[harmonic transition-state theory on rev-vdW-DF2] reaction Rh(acac)(cod)* → Rh(acac)* + cod* on Rh(111) precovered with 10.2 Si per nm², 1.57 nm² cell, acac: acetylacetonate, cod: 1,5-cyclooctadiene (remark: this method missed its lab check on clean surfaces' barriers; the barrier may be far too high, as the path may not begin at the reactant's lowest pose; the surface itself rearranges; only an estimate, as no saddle converged; may be too fast, as any rise to the separated fragments isn't counted): log10 of the reaction probability per collision from the gas (300 °C) = 0.0
[transition-state theory on HSE06-D3(BJ)//r2SCAN+rVV10] non-crystalline Ta2O5 with 4.7 surface OH groups per square nanometer, tricarbonyl(trimethylenemethane)ruthenium adsorbed on a full inhibitor layer of acetylacetone (enol) (bound by Hacac + OH* → C5H7O2* + H2O; 3.1 per nm²), 1.27 nm² cell (remark: not checked against measurements; one patch of a glass that a learned potential made; the slab has a lower form; with estimated vibrations): Arrhenius activation energy of molecular desorption (250 °C) = 0.62 eV, log10 of the rate constant of molecular desorption in s⁻¹ (150 °C) = 10.1, log10 of the rate constant of molecular desorption in s⁻¹ (250 °C) = 11.6, log10 of the rate constant of molecular desorption in s⁻¹ (350 °C) = 12.5
[r2SCAN with semicore states] low-density a-InGaZnO4 (ρ = 5.53 g/cm³), In atom (bonded to 5 O at 2.05 to 2.43 Å), defect-free, quenched sample 4 (remark: such values missed their lab check, which had only other elements; a learned potential made the glass): quadrupole coupling C_Q of ¹¹⁵In = -226 MHz
[LDA on rescaled PBEsol geometries] Ta (Im-3m), (320)-oriented surface, unreconstructed, vicinal to (110) (remark: not checked against measurements): surface energy = 2.81 J/m²; vs lab value: Ta (Im-3m): mean surface energy = 2.5 J/m² (solid at melting point)
[TASK on r2SCAN geometries] gallium-doped Si3Ge (P-4m2) containing 3.8×10²⁰ cm⁻³ of substitutional Ga_Ge (3.12% of that sublattice), ordered alloy, periodic array of neutral dopants, at the undoped r2SCAN lattice, no spin-orbit coupling (remark: the same calculation in HSE06 missed its lab check): calculated change in the band gap (undoped host with as many holes in jellium) = 0.008 eV, optical effective mass (undoped host with as many holes in jellium) = 0.295 m_e, unscreened plasma energy (undoped host with as many holes in jellium) = 1.33 eV
[RPBE//rev-vdW-DF2] the reaction C2H4* → CH2CH* + H* on Mo(110) (remark: not checked against measurements): reaction energy (each species adsorbed separately) = -0.41 eV
[r2SCAN+rVV10] tetragonal (P42/nmc) ZrO2 with Ge on 6.25% of the cation sites, clamped to the polar phase's (001) plane at -1% biaxial strain, in its own lowest orientation, one quasi-random Zr30Ge2O64 cell (remark: this method missed its lab check): mean static permittivity (at fixed strain) = 38.2, static permittivity normal to the film (at fixed strain, with its fourfold axis in the film's plane) = 49.4, lowest principal static permittivity (at fixed strain) = 18.7, middle principal static permittivity (at fixed strain) = 46.2, highest principal static permittivity (at fixed strain) = 49.6
[ωB97X-D3(BJ)] gaseous BaF2⁻, doublet, anion of: barium difluoride: zero-point energy = 0.053 eV
[r2SCAN+rVV10//rev-vdW-DF2] net deposition reaction WF6 (g) + 7⁄4 Si2H6 (g) -> WSi2 (s) + 3⁄2 SiF4 (g) + 21⁄4 H2 (g) (remark: this method missed its lab check, putting depositions too far uphill): electronic reaction energy = -6.94 eV, reaction free energy with each gas at 1 bar (200 °C) = -8.94 eV, reaction free energy with each gas at 1 bar (300 °C) = -9.31 eV, reaction free energy with each gas at 1 bar (400 °C) = -9.69 eV
[PBEsol on r2SCAN+rVV10 geometries] freestanding (100)-oriented tetragonal ZrO2 (P42/nmc) thin film with a thickness of 8 cation layers, indexed on a 3.6 × 3.6 × 5.2 Å cell, 2×1 cell, bare (remark: not checked against measurements; the film left that phase as it relaxed, and what it became depends on the search): excess energy per surface area (mean of both faces, relative to the crystal) = 1.193 J/m², energy relative to the bulk monoclinic (P21/c) phase = 426.9 meV per cation, magnitude of the difference between its faces' vacuum levels = 0.00 eV
[harmonic transition-state theory on RPBE//rev-vdW-DF2] CHC* dissociation to C2* + H* on CN/Ru(0001) with 3.9 CN species/nm², 1.02 nm² cell: log10 of the forward rate constant in s⁻¹ (200 °C) = -0.7, log10 of the forward rate constant in s⁻¹ (300 °C) = 1.8, log10 of the forward rate constant in s⁻¹ (400 °C) = 3.5, log10 of the backward rate constant in s⁻¹ (300 °C, per site at unit coverages) = 8.3
[DFT (r2SCAN)] amorphous In-Ga-Zn oxide (In:Ga:Zn = 1:1:2), In atom (neighbours O at 2.09, 2.10, 2.13, 2.25, 2.33 and 2.56 Å; nearest metal Zn at 3.21 Å; 3.46 Å from the defect) at interstitial H (charge 0; as H on metal; nearest metals Zn at 1.6 Å, Zn at 2.1 Å, Zn at 2.8 Å, Zn at 3.2 Å and In at 3.3 Å) (remark: a learned potential made the glass; the structure isn't a minimum in HSE06; this form is never the stable one in HSE06): net s spin on the atom (in its PAW sphere) = -0.001 electrons, net p spin on the atom (in its PAW sphere) = -0.001 electrons, net d spin on the atom (in its PAW sphere) = 0.000 electrons
[CCSD(T)//ωB97X-D3(BJ)] gas-phase EI fragmentation MoFCl + e⁻ → [MoF]⁺ + Cl + 2e⁻ (remark: not checked against measurements): thermochemical threshold energy at 0 K = 12.06 eV
[DFT (PBEsol)] Ce-alloyed polar Pca2₁ ZrO2 with Ce on 6.25% of cation sites, (001) film at +3% biaxial strain, one quasi-random Zr30Ce2O64 cell, single domain, axis 1 the long one and 3 along the polarization as counted from fluorite (remark: not checked against measurements): piezoelectric constant e33 = -2.58 C/m², piezoelectric constant e31 = -3.73 C/m², piezoelectric constant e32 = -2.46 C/m², piezoelectric constant e15 = -0.70 C/m², piezoelectric constant e24 = 0.45 C/m²
[r2SCAN+rVV10] BPSG dielectric containing three boron and two phosphorus atoms per 14 silicon atoms (represented by Si28B6P4O75), reaction P-O + H2O → P-OH + H-O of one molecule with one P-O bond, at one 1.56 Å bond picked as typical, with the attacked P bonded to 4 O, and the leaving O to 1 P and 1 Si at an angle of 147° to the bond, in the product (remark: the glass is a bond-switching model): Bader charge of the attacked P = 3.78 e, Bader charge of the leaving O = -1.53 e, Bader charge of the molecule's O = -1.42 e, Bader charge of the transferred H = 0.70 e
[CCSD(T)//ωB97X-D3(BJ)] appearance of O⁺ from gaseous CrO2Cl under electron impact (co-products: CrOCl + 2 e⁻) (remark: not checked against measurements; some of this molecule's thresholds have a large triples correction; spin-contaminated): thermochemical threshold energy at 0 K = 18.27 eV
[hybrid DFT (HSE06)] β-Si3N4 (P6_3/m), Fe at the Si position (Fe(Si)), net spin 5 μB at charge -1 and 4 μB at charge -2 (remark: such values missed their lab check): relaxation energy (charge -1, from the geometry of charge -2) = 0.61 eV, Huang Rhys factor (charge -1, from the geometry of charge -2) = 6.7, effective phonon energy (charge -1, along the -1/-2 configuration coordinate) = 80 meV, relaxation energy (charge -2, from the geometry of charge -1) = 0.59 eV, Huang Rhys factor (charge -2, from the geometry of charge -1) = 6.7, effective phonon energy (charge -2, along the -1/-2 configuration coordinate) = 77 meV
[rev-vdW-DF2] isolated Mo atom on defective free-standing ML 1H-NbS2 (one V_S, upper S sublayer), where it lands from above: Bader charge of Mo = 0.41 e, Hirshfeld moment of Mo = 0.00 μB, net spin moment = 0 μB, shortest Mo-S distance = 2.34 Å, shortest Mo-Nb distance = 2.49 Å
[HSE06 ΔSCF on r2SCAN+rVV10 geometries] α-Al2O3 (0001) (hydroxylated, bridging OH: 15.3 nm⁻²), surface Al atom (bonded to 5 O, and to F of the adsorbate; 0.9 Å below the adsorbate-free surface's top heavy atom) beside reacted PF5 (split into F4HOP (with OH from the slab, with no bond to the surface) and F (on Al)), coverage 0.73 per nm² (remark: its lab check passed, but had no case like this; other products may be lower): core-level Al 2p3/2 binding-energy shift (relative to the substrate's own line) = 0.15 eV
[rev-vdW-DF2] atomic nitrogen incorporated interstitially just below the Al-terminated (001) facet of θ-CuAl2, the most weakly bound atom of an adsorbed layer of 5.5 N atoms/nm² (4 per cell), with the others left on the surface, most stable site 2.15 to 4.3 Å deep: height of N above the clean surface's top atoms = -3.46 Å, distance from N to the nearest Al = 1.89 Å, distance from N to the nearest other N of the layer = 4.51 Å, Bader charge of N = -2.36 e
[HSE06 on r2SCAN geometries] amorphous In-Zn oxide (In:Zn = 2:1), O atom (neighbours In at 2.12 Å (which has 6 O), In at 2.14 Å (3 O), Zn at 2.15 Å (4 O), In at 2.20 Å (5 O); 2.47 Å from the defect) at an O vacancy holding one H (charge 0; as H on metal; the missing O was bonded to 3 In; nearest metals In at 2.0 Å, In at 2.0 Å, In at 2.7 Å, In at 3.4 Å and In at 3.5 Å) (remark: a learned potential made the glass; it may ionize in a larger cell; this form is never the stable one in HSE06): net s spin on the atom (in its PAW sphere) = 0.004 electrons, net p spin on the atom (in its PAW sphere) = 0.037 electrons
[hybrid DFT (HSE06)] dangling bond on twofold Si-coordinated N with H added near the Si3N4/Si(001) interface, 3.4 Å into the amorphous Si3N4 from interface 1 (remark: one site in one model): net spin moment (charge state 0) = 0.00 μB
[PBE0-D3(BJ)//ωB97X-D3(BJ)] gas-phase reaction WCl5 + Si(NH2)3 → WCl4 + SiCl(NH2)3, second reactant: a molecular model of a K centre, which is a threefold Si with an unpaired electron; surface modeled: silicon nitride (remark: not checked against measurements; the pair has a much lower bound form, so the molecule may stay on the site instead; strong spin-orbit coupling is left out): reaction enthalpy at 298 K = -232.3 kJ/mol
[r2SCAN+rVV10//rev-vdW-DF2] the reaction CHOH* → COH* + H* on Pt(111) (remark: not checked against measurements): reaction energy (each species adsorbed separately) = -0.78 eV
[RPBE on r2SCAN+rVV10 geometries] TiC/AlN/TiC stack in short circuit ((0001)-oriented wurtzite film, Ti-terminated (111) electrodes), 8 cation planes thick, rock-salt TiC strained to fit the film, abrupt single-domain model (remark: not checked against measurements): out-of-plane electric field in the film (negative if it opposes the polarization) = 4.4 MV/cm
[DFT (r2SCAN)] amorphous phase of In-Ga-Zn-O with 2:1:2 cation stoichiometry, O atom (bonded to 1 In, 2 Ga and 1 Zn; 3.90 Å from the defect) at an O vacancy (charge +2; the missing O was bonded to 2 In, 1 Ga and 1 Zn; nearest metals Zn at 2.0 Å, Ga at 2.4 Å, In at 2.4 Å, In at 2.4 Å and Zn at 3.2 Å) (remark: not checked against measurements; a learned potential made the glass; includes a lasting rearrangement of the glass; without the cell's charged background, about 0.2 eV higher per unit of positive charge; with the core hole its sign may differ): initial-state O 1s binding-energy shift (relative to its element's mean in the defect-free film) = -0.22 eV, initial-state O 1s binding-energy shift (relative to the same atom without the defect) = -0.41 eV
[r2SCAN+rVV10] antipolar orthorhombic Pbca HfO2 with a cerium cation fraction of 6.25%, clamped to the polar phase's (111) plane at -2% biaxial strain, in its own lowest orientation, one quasi-random Hf30Ce2O64 cell: volume per cation site = 32.67 Å³, mean in-plane stress (positive if tensile) = -8.3 GPa
[HSE06 on r2SCAN geometries] diamond:N (Fd-3m host, 0.781% N occupancy of the C sites, 1.4×10²¹ dopants per cm³), periodic array of neutral dopants, at the undoped r2SCAN lattice, site symmetry 3m, no spin-orbit coupling (remark: not checked against measurements): band velocity relative to the undoped band's (corrected for the array's band folding, conduction band, at the level that one electron per dopant would reach) = 0.97, spectral weight kept by the unfolded band (conduction band, at the level that one electron per dopant would reach) = 72 %, share of the band on N (conduction band, at the level that one electron per dopant would reach) = 2.8 %, share of the band on the replaced atom before doping (conduction band, at the level that one electron per dopant would reach) = 0.8 %
[r2SCAN-D4//ωB97X-D3(BJ)] gaseous WCl2(OH)⁻, triplet, anion of: dichloro(hydroxo)tungsten (remark: a ground state's spin is unsure): electronic energy of the quintet relative to the triplet = -0.03 eV
[HSE06 on r2SCAN geometries] amorphous In-Ga-O with In:Ga = 3:1, O atom (bonded to 2 In and 1 Ga; 2.83 Å from the defect) at an O vacancy holding two H (charge +2; as one H on metal and a hydroxyl; the missing O was bonded to 2 In and 2 Ga; nearest metals Ga at 2.0 Å, In at 2.2 Å, Ga at 2.2 Å, In at 2.7 Å and Ga at 3.4 Å) (remark: such values missed their lab check; a learned potential made the glass): quadrupole coupling C_Q of ¹⁷O = 5.97 MHz
[r2SCAN+rVV10] non-crystalline HfO2 with 6.7 surface OH groups per square nanometer, SnCl4 adsorbed, 1.19 nm² cell (remark: one patch of a glass that a learned potential made): shortest distance from the molecule's Sn to the surface's O = 2.11 Å, shortest distance from the molecule's Cl to the surface's Hf = 2.77 Å, shortest distance from the molecule's Cl to the surface's H = 2.21 Å, elongation of the molecule's most stretched Sn-Cl bond on adsorption = 8 %, net Bader charge of the adsorbed molecule = -0.17 e
[DFT (PBEsol)] interstitial N at the coincidence interface of tetragonal WSi2(110) with Si-terminated 3C-SiC(111), one solute atom per 0.71 nm², matched at 4:9 surface cells, rotated by 0.2°, SiC strained by -1.7% and -2.5% (remark: the same calculation in r2SCAN missed its lab check; an idealized interface, with no sites tried inside the SiC; includes a transfer of charge that parted faces wouldn't have): Rice-Wang change in the work of separation per solute atom (negative if embrittling) (solute on the SiC fracture surface) = -1.04 eV